Simulation summary

At the r2SCAN meta-GGA level, MnFe3Ni8 (F222) shows a density of states within about 0.4 eV of the Fermi level of 0.682 states/eV per atom, a spin polarisation near the Fermi level of -57.78 % and a largest spin moment on one atom of 3.459 μB.
According to DFT-LDA, the neutral Vac_Se defect (next to 3 Ag, 2 As and 1 Sn) in Ag2SnAsSe4 (P1, No. 1) (supercell of 32 atoms) has a density of states within about 0.4 eV of the Fermi level of 0.278 states/eV per atom.
At the r2SCAN+D3(BJ)-ATM level, the neutral Bi_i defect in AuBiAs (P213, No. 198) (supercell of 24 atoms) shows a density of states within about 0.4 eV of the Fermi level of 0.364 states/eV per atom.
At the DFT-LDA level, Sc6Al2CN (I4/mmm, No. 139) shows a density of states within about 0.4 eV of the Fermi level of 0.366 states/eV per atom.
According to HSE06 hybrid DFT, Ca3Pt4Ga4 (I-42m, No. 121) has a density of states within about 0.4 eV of the Fermi level of 0.261 states/eV per atom.
According to DFT-LDA, a neutral Al vacancy in Hf2RhAl3 (R-3m) (24-atom cell) has a density of states within about 0.4 eV of the Fermi level of 0.813 states/eV per atom.
According to r2SCAN+D3(BJ)-ATM, a neutral O vacancy in LuLaO2 (R-3m) (28-atom cell) has a density of states within about 0.4 eV of the Fermi level of 0.248 states/eV per atom.
According to HSE06 hybrid DFT, the neutral Ir_Te defect in La6IrTe2 (P31m, No. 157) (supercell of 27 atoms) has a density of states within about 0.4 eV of the Fermi level of 0.868 states/eV per atom.
According to AM05, LaPd5Ge2 (C2/m, No. 12) has a density of states within about 0.4 eV of the Fermi level of 0.489 states/eV per atom.
According to HSE06 hybrid DFT, the O_F defect in SrAuF4 (I4/mcm, No. 140) (1 of 16 replaced) (remark: doubtful: this method may have relaxed the cell to another structure than the given one) has a density of states within about 0.4 eV of the Fermi level of 0.121 states/eV per atom.
At the optB88-vdW level, AuInSb (F-43m, No. 216) shows a density of states within about 0.4 eV of the Fermi level of 0.538 states/eV per atom.
According to HSE06 hybrid DFT, the neutral Rh_Al defect in RhCoAl2 (Fm-3m, No. 225) (supercell of 32 atoms) has a density of states within about 0.4 eV of the Fermi level of 0.278 states/eV per atom.
At the DFT (PBEsol) level, NiPtBi3 (P21/m, No. 11) shows a density of states within about 0.4 eV of the Fermi level of 0.526 states/eV per atom and a highest zone-centre vibration of the computed cell of 203.7 cm⁻¹.
According to HSE06 hybrid DFT, the neutral Vac_Zr defect (11-fold site) in Zr6PdTe2 (P31m, No. 157) (supercell of 27 atoms) has a density of states within about 0.4 eV of the Fermi level of 0.540 states/eV per atom.
According to HSE06 hybrid DFT, the Lu_Sr defect in SrCuSb (P63/mmc, No. 194) (12.5% Lu-doped) has a density of states within about 0.4 eV of the Fermi level of 0.309 states/eV per atom.
According to HSE06 hybrid DFT, Sc5SiS5 (C2/m, No. 12) has a density of states within about 0.4 eV of the Fermi level of 0.183 states/eV per atom.
According to HSE06 hybrid DFT, SiBi3O7 (P63, No. 173) has a density of states within about 0.4 eV of the Fermi level of 0.324 states/eV per atom.
According to r2SCAN+SOC, the Sb_Sn defect (site 1 of 8) in AuCuSn2 (P3m1, No. 156) (1 of 24 replaced) has a density of states within about 0.4 eV of the Fermi level of 0.333 states/eV per atom.
At the r2SCAN meta-GGA level, Hf substituting for Au in TiAu4 (I4/m) (6.25% Hf) shows a density of states within about 0.4 eV of the Fermi level of 0.662 states/eV per atom.
According to optB88-vdW, V4C3Si (P63/mmc, No. 194) has a density of states within about 0.4 eV of the Fermi level of 0.636 states/eV per atom.
According to r2SCAN meta-GGA, a neutral C vacancy in SrHfB2C2 (P-3m1) (24-atom cell) has a density of states within about 0.4 eV of the Fermi level of 0.267 states/eV per atom.
At the vdW-DF-cx level, Pt5SiBi (P4/mmm) (remark: doubtful: the average over energy may be far from the value at the Fermi level itself, and can even change the other way) shows a density of states within about 0.4 eV of the Fermi level of 0.444 states/eV per atom.
At the OFR2 level, Pt2NiAl3 (R3m, No. 160) shows a density of states within about 0.4 eV of the Fermi level of 0.503 states/eV per atom.
According to r2SCAN-L, the neutral Ti_i defect in Ti6CuAl (P-6m2, No. 187) (supercell of 24 atoms) has a density of states within about 0.4 eV of the Fermi level of 1.173 states/eV per atom.
At the DFT (PBEsol) level, the Te_Se defect in PtBi2Se (R-3m, No. 166) (1 of 7 replaced) shows a density of states within about 0.4 eV of the Fermi level of 0.473 states/eV per atom.
At the HSE06 hybrid DFT level, SrLa5In6 (Immm, No. 71) shows a density of states within about 0.4 eV of the Fermi level of 0.502 states/eV per atom.
At the r2SCAN+SOC level, the Pt_Au defect (next to 3 Mg and 6 Sc) in MgScAu (P-62m, No. 189) (1 of 9 replaced) shows a density of states within about 0.4 eV of the Fermi level of 0.740 states/eV per atom.
According to DFT (PBEsol), Ca3LaSn12 (P4/mmm, No. 123) has a density of states within about 0.4 eV of the Fermi level of 0.448 states/eV per atom.
At the BEEF-vdW level, the F_O defect (site 4 of 8) in HfTa2TiO8 (Cm, No. 8) (1 of 24 replaced) shows a density of states within about 0.4 eV of the Fermi level of 0.196 states/eV per atom.
At the HSEsol level, the Pb_Sn defect in Zr5Sn3C (P63/mcm, No. 193) (1 of 12 replaced) shows a density of states within about 0.4 eV of the Fermi level of 0.438 states/eV per atom.
According to HSE06 hybrid DFT, a neutral Nb vacancy in MgNbPt2 (P4/mmm) (32-atom cell) has a density of states within about 0.4 eV of the Fermi level of 0.373 states/eV per atom.
At the DFT (PBEsol) level, Pt12AgZn3 (P4/mmm, No. 123) shows a density of states within about 0.4 eV of the Fermi level of 0.772 states/eV per atom.